Computed values

compound & space group & method & result \\
\hline
Na$_3$HS & #63 & rev-vdW-DF2 & theoretical least direct gap 2.06 eV \\
RePS & P21/c & r2SCAN & net moment 0.00 μB per atom \\